With MACE-MPA-0 (machine-learned potential), we obtain for Mg$_6$RuIn$_2$ (P-62m, no. 189) an incompressibility of 45 GPa.